Computed values

amorphous oxide with a metal composition of In:Ga:Zn = 3:2:1, O atom (bonded to 2 Ga and 1 Zn; 3.53 Å from the defect) at an O vacancy holding one H (charge -1; as H on metal; the missing O was bonded to 2 In, 1 Ga and 1 Zn; nearest metals Ga at 1.6 Å, In at 2.1 Å, In at 2.2 Å, Zn at 2.9 Å and Zn at 3.0 Å) by r2SCAN meta-GGA (remark: such values missed their lab check; a learned potential made the glass; it may ionize in a larger cell; metals trap two of the electrons, and in HSE06 such forms are almost never as stable as charge +1) → quadrupole coupling C_Q of ¹⁷O 5.44 MHz, field-gradient asymmetry η 0.34
gallium zinc oxide (amorphous, 5 Ga per 1 Zn), O atom (bonded to 2 Ga and 1 Zn; 2.02 Å from the defect) at interstitial H (charge -1; as a hydroxyl; nearest metals Ga at 2.4 Å, Ga at 2.5 Å, Ga at 2.5 Å, Ga at 2.7 Å and Ga at 2.9 Å) by HSE06 on r2SCAN geometries (remark: such values missed their lab check; a learned potential made the glass; metals trap two of the electrons; includes a lasting rearrangement of the glass) → quadrupole coupling C_Q of ¹⁷O 5.94 MHz
gallium zinc oxide (amorphous, 1 Ga per 1 Zn), O atom (neighbours Ga at 1.85 Å (which has 4 O), Zn at 1.89 Å (4 O), Zn at 1.98 Å (4 O), Ga at 2.17 Å (5 O); 2.5 Å from the defect) at interstitial H (charge -1; as H on metal; nearest metals Ga at 1.6 Å, Zn at 2.2 Å, Ga at 2.5 Å, Zn at 2.9 Å and Zn at 3.0 Å) by r2SCAN meta-GGA (remark: such values missed their lab check; a learned potential made the glass; usually not the lowest form at this charge) → quadrupole coupling C_Q of ¹⁷O -2.11 MHz, field-gradient asymmetry η 0.63
indium zinc oxide (amorphous, 2 In per 1 Zn), O atom (bonded to 4 In; 2.40 Å from the defect) at interstitial H (charge +1; as a hydroxyl; nearest metals Zn at 2.3 Å, In at 2.6 Å, In at 2.7 Å, In at 2.8 Å and In at 3.0 Å) by HSE06 on r2SCAN geometries (remark: such values missed their lab check; a learned potential made the glass) → quadrupole coupling C_Q of ¹⁷O 3.49 MHz
gallium zinc oxide (amorphous, 1 Ga per 2 Zn), O atom (bonded to 4 Zn; 2.86 Å from the defect) at an O vacancy (charge +2; the missing O was bonded to 1 Ga and 2 Zn; nearest metals Zn at 2.0 Å, Ga at 2.0 Å, Zn at 2.2 Å, Ga at 3.2 Å and Zn at 3.2 Å) by LAK on r2SCAN geometries (remark: such values missed their lab check; a learned potential made the glass; includes a lasting rearrangement of the glass) → quadrupole coupling C_Q of ¹⁷O 1.18 MHz
amorphous oxide with a metal composition of In:Ga:Zn = 1:3:6, O atom (bonded to 1 Ga and 3 Zn; to 1 Ga and 2 Zn without the defect; 2.61 Å from the defect) at an O vacancy (charge +2; the missing O was bonded to 1 In and 3 Zn; nearest metals Zn at 2.2 Å, Zn at 2.2 Å, Zn at 2.3 Å, In at 2.4 Å and Zn at 3.0 Å) by LAK on r2SCAN geometries (remark: such values missed their lab check; a learned potential made the glass; includes a lasting rearrangement of the glass; the sign means little, as η is near 1) → quadrupole coupling C_Q of ¹⁷O -3.75 MHz
indium gallium oxide (amorphous, 2 In per 1 Ga), O atom (bonded to 4 In; 3.03 Å from the defect) at interstitial H (charge -1; as a hydroxyl; nearest metals Ga at 2.4 Å, In at 2.5 Å, In at 2.6 Å, In at 2.6 Å and In at 2.9 Å) by r2SCAN meta-GGA (remark: such values missed their lab check; a learned potential made the glass; it may ionize in a larger cell; metals trap two of the electrons, and in HSE06 such forms are almost never as stable as charge +1) → quadrupole coupling C_Q of ¹⁷O 1.78 MHz, field-gradient asymmetry η 0.67
amorphous In-Ga oxide (In:Ga = 1:5), O atom (bonded to 1 In and 2 Ga; 3.64 Å from the defect) (the lower in coupling of 2 such) at interstitial H (charge -1; as a hydroxyl; nearest metals Ga at 2.2 Å, In at 2.6 Å, Ga at 2.8 Å, Ga at 2.8 Å and Ga at 3.1 Å) by r2SCAN meta-GGA (remark: such values missed their lab check; a learned potential made the glass; metals trap two of the electrons, and in HSE06 such forms are almost never as stable as charge +1; includes a lasting rearrangement of the glass) → quadrupole coupling C_Q of ¹⁷O 3.77 MHz, field-gradient asymmetry η 0.31
indium zinc oxide (amorphous, 1 In per 5 Zn), O atom (bonded to 4 Zn; 3.83 Å from the defect) at interstitial H (charge +1; as a hydroxyl; nearest metals Zn at 2.2 Å, Zn at 2.4 Å, Zn at 2.4 Å, Zn at 2.7 Å and In at 2.7 Å) by r2SCAN meta-GGA (remark: such values missed their lab check; a learned potential made the glass; includes a lasting rearrangement of the glass; the sign means little, as η is near 1) → quadrupole coupling C_Q of ¹⁷O 2.98 MHz, field-gradient asymmetry η 0.92
amorphous oxide with a metal composition of In:Ga:Zn = 1:3:2, O atom (bonded to 1 In and 3 Zn; to 1 In and 2 Zn without the defect; 3.81 Å from the defect) at interstitial H (charge -1; as a hydroxyl; nearest metals Zn at 2.4 Å, Zn at 2.4 Å, Zn at 2.4 Å, Ga at 2.6 Å and In at 2.7 Å) by r2SCAN meta-GGA (remark: such values missed their lab check; a learned potential made the glass; metals trap two of the electrons, and in HSE06 such forms are almost never as stable as charge +1; includes a lasting rearrangement of the glass) → quadrupole coupling C_Q of ¹⁷O -2.96 MHz, field-gradient asymmetry η 0.82
indium zinc oxide (amorphous, 5 In per 1 Zn), O atom (bonded to 2 In and 2 Zn; 2.48 Å from the defect) at interstitial H (charge -1; as H on metal; nearest metals In at 1.8 Å, Zn at 1.9 Å, In at 2.8 Å, Zn at 2.9 Å and In at 2.9 Å) by LAK on r2SCAN geometries (remark: such values missed their lab check; a learned potential made the glass; usually not the lowest form at this charge) → quadrupole coupling C_Q of ¹⁷O 2.42 MHz
amorphous oxide with a metal composition of In:Ga:Zn = 5:1:3, O atom (bonded to 1 In, 1 Ga and 1 Zn; 1.68 Å from the defect) at interstitial H (charge +1; as a hydroxyl; nearest metals Zn at 2.4 Å, Ga at 2.4 Å, In at 2.4 Å, In at 2.5 Å and Zn at 2.6 Å) by r2SCAN meta-GGA (remark: such values missed their lab check; a learned potential made the glass) → quadrupole coupling C_Q of ¹⁷O 3.18 MHz, field-gradient asymmetry η 0.59
amorphous In-Ga-Zn oxide (In:Ga:Zn = 2:1:2), O atom (bonded to 3 In and 1 Zn; 3.95 Å from the defect) at interstitial H (charge -1; as H on metal; nearest metals Zn at 1.6 Å, In at 1.9 Å, Ga at 3.4 Å, Zn at 3.5 Å and Zn at 3.5 Å) by HSE06 on r2SCAN geometries (remark: such values missed their lab check; a learned potential made the glass; usually not the lowest form at this charge) → quadrupole coupling C_Q of ¹⁷O -2.72 MHz
amorphous oxide with a metal composition of In:Ga:Zn = 4:1:1, O atom (bonded to 2 In, 1 Ga and 1 Zn; 3.59 Å from the defect) at interstitial H (charge -1; as H on metal; nearest metals In at 1.9 Å, In at 2.0 Å, In at 2.7 Å, In at 2.9 Å and In at 3.5 Å) by HSE06 on r2SCAN geometries (remark: such values missed their lab check; a learned potential made the glass; usually not the lowest form at this charge) → quadrupole coupling C_Q of ¹⁷O -2.40 MHz
amorphous In-Ga-Zn oxide (In:Ga:Zn = 1:4:1), O atom (bonded to 3 Ga; 3.67 Å from the defect) at an O vacancy holding one H (charge +1; as H on metal; the missing O was bonded to 1 In, 1 Ga and 2 Zn; nearest metals Zn at 1.9 Å, Zn at 1.9 Å, In at 2.2 Å, Ga at 2.5 Å and Ga at 3.6 Å) by LAK on r2SCAN geometries (remark: such values missed their lab check; a learned potential made the glass) → quadrupole coupling C_Q of ¹⁷O 5.62 MHz
indium zinc oxide (amorphous, 1 In per 2 Zn), O atom (bonded to 1 In and 4 Zn; 3.35 Å from the defect) at an O vacancy holding one H (charge -1; as H on metal; the missing O was bonded to 4 Zn; nearest metals Zn at 1.7 Å, Zn at 1.7 Å, Zn at 1.9 Å, Zn at 2.3 Å and Zn at 3.2 Å) by HSE06 on r2SCAN geometries (remark: such values missed their lab check; a learned potential made the glass; it may ionize in a larger cell; metals trap two of the electrons, and in HSE06 such forms are almost never as stable as charge +1; the sign means little, as η is near 1) → quadrupole coupling C_Q of ¹⁷O -2.11 MHz